Calculated properties

BEEF-vdW, on RPBE's structures run on HfZr2C3(10-12) (space group P-3m1) finished: adsorption energy ΔE_H calculated with the BEEF-vdW functional = -0.48 eV
BEEF-vdW, on RPBE's structures run on Li3Pd (space group Fm-3m), (111) surface finished: adsorption energy ΔE_H calculated with the BEEF-vdW functional = -0.39 eV, adsorption energy ΔE_S calculated with the BEEF-vdW functional = -2.79 eV, E_ads(H) − E_ads(S) (BEEF-vdW) = 2.40 eV